Q: What does SevenNet-l3i5 (machine-learned potential) give for PbCl2 (P21/m) (+1.5% biaxial strain in the (100) plane)?
A: The elastic strain energy is 1.256 meV per atom and the mean in-plane normal stress in the tension-positive convention is 0.425 GPa.